DFT results

With RPBE//rev-vdW-DF2, we obtain for BH2OC(CF3)(CHC(CF3)(O)) on Ru(0001) (remark: the same calculation in rev-vdW-DF2 missed its lab check on binding energies) a harmonic Gibbs free energy of adsorption at 10 Pa and 200 °C of 0.55 eV, a harmonic Gibbs free energy of adsorption at 10 Pa and 300 °C of 0.86 eV and a harmonic Gibbs free energy of adsorption at 10 Pa and 400 °C of 1.17 eV.
With optB88-vdW//rev-vdW-DF2, we obtain for SiH3F adsorbed on Ir(211) (remark: the same calculation in rev-vdW-DF2 missed its lab check on binding energies; some starts fell apart, so it may be short-lived) a harmonic Gibbs free energy of adsorption at 10 Pa and 200 °C of 0.65 eV, a harmonic Gibbs free energy of adsorption at 10 Pa and 300 °C of 0.86 eV and a harmonic Gibbs free energy of adsorption at 10 Pa and 400 °C of 1.06 eV.
Calculations on AlH2(acac)/Mo(110) (acac: acetylacetonate) with rev-vdW-DF2 (remark: this method missed its lab check on binding energies; some starts fell apart, so it may be short-lived) yield a harmonic Gibbs free energy of adsorption at 10 Pa and 200 °C of -2.06 eV, a harmonic Gibbs free energy of adsorption at 10 Pa and 300 °C of -1.74 eV and a harmonic Gibbs free energy of adsorption at 10 Pa and 400 °C of -1.43 eV.
Calculations on SiH3Cl(ads) on TiSi2(021) (C49 structure, Si termination, a < c < b) with r²SCAN+rVV10//rev-vdW-DF2 (remark: the same calculation in rev-vdW-DF2 missed its lab check on binding energies) yield a harmonic Gibbs free energy of adsorption at 10 Pa and 200 °C of 0.76 eV, a harmonic Gibbs free energy of adsorption at 10 Pa and 300 °C of 1.00 eV and a harmonic Gibbs free energy of adsorption at 10 Pa and 400 °C of 1.22 eV.
Calculations on N(CH3)3 adsorbed on Co(0001) with rev-vdW-DF2 (remark: this method missed its lab check on binding energies) yield a harmonic Gibbs free energy of adsorption at 10 Pa and 200 °C of 0.26 eV, a harmonic Gibbs free energy of adsorption at 10 Pa and 300 °C of 0.51 eV and a harmonic Gibbs free energy of adsorption at 10 Pa and 400 °C of 0.76 eV.
Calculations on SiBr3I adsorbed on the Si-terminated (10-11) surface of hexagonal MoSi2 with rev-vdW-DF2 (remark: this method missed its lab check on binding energies) yield a harmonic Gibbs free energy of adsorption at 10 Pa and 200 °C of 0.74 eV, a harmonic Gibbs free energy of adsorption at 10 Pa and 300 °C of 1.00 eV and a harmonic Gibbs free energy of adsorption at 10 Pa and 400 °C of 1.27 eV.
With r²SCAN+rVV10//rev-vdW-DF2, we obtain for CH4* on Si-terminated TiSi(210) (cell axes b < c < a) (remark: the same calculation in rev-vdW-DF2 missed its lab check on binding energies) a harmonic Gibbs free energy of adsorption at 10 Pa and 200 °C of 0.68 eV, a harmonic Gibbs free energy of adsorption at 10 Pa and 300 °C of 0.87 eV and a harmonic Gibbs free energy of adsorption at 10 Pa and 400 °C of 1.05 eV.
With rev-vdW-DF2, we obtain for adsorbed (CH3)2NNH2 on Rh(111) (remark: this method missed its lab check on binding energies) a harmonic Gibbs free energy of adsorption at 10 Pa and 200 °C of -0.32 eV, a harmonic Gibbs free energy of adsorption at 10 Pa and 300 °C of -0.05 eV and a harmonic Gibbs free energy of adsorption at 10 Pa and 400 °C of 0.22 eV.
With optB88-vdW//rev-vdW-DF2, we obtain for CH3NH2 adsorbed on Ni/Si-terminated NiSi(111) (remark: the same calculation in rev-vdW-DF2 missed its lab check on binding energies) a harmonic Gibbs free energy of adsorption at 10 Pa and 200 °C of -0.17 eV, a harmonic Gibbs free energy of adsorption at 10 Pa and 300 °C of 0.07 eV and a harmonic Gibbs free energy of adsorption at 10 Pa and 400 °C of 0.32 eV.
With RPBE//rev-vdW-DF2, we obtain for Ir(acac)(CO)2 adsorbed on Al/Ir-terminated IrAl(110) (acac: acetylacetonate) (remark: the same calculation in rev-vdW-DF2 missed its lab check on binding energies) a harmonic Gibbs free energy of adsorption at 10 Pa and 200 °C of 0.56 eV, a harmonic Gibbs free energy of adsorption at 10 Pa and 300 °C of 0.87 eV and a harmonic Gibbs free energy of adsorption at 10 Pa and 400 °C of 1.17 eV.
Calculations on NH3 on the N/Ti-terminated (100) surface of TiN with optB88-vdW//rev-vdW-DF2 (remark: the same calculation in rev-vdW-DF2 missed its lab check on binding energies) yield a harmonic Gibbs free energy of adsorption at 10 Pa and 200 °C of 0.23 eV, a harmonic Gibbs free energy of adsorption at 10 Pa and 300 °C of 0.44 eV and a harmonic Gibbs free energy of adsorption at 10 Pa and 400 °C of 0.65 eV.